compound & space group & method & remark & DFT-r2SCAN reaction barrier for H2 dissociation starting from the free molecule and clean surface [eV] & ETS(H2 dissociation, r²SCAN) [eV] & energy of dissociatively adsorbed H2 with adjacent fragments, using the r²SCAN functional [eV] \\
\hline
Mn5Ge3 (0001) surface & P6_3/mcm & DFT (r2SCAN) & on (0001), next to Mn & 0.401 & 0.40 & -0.62 \\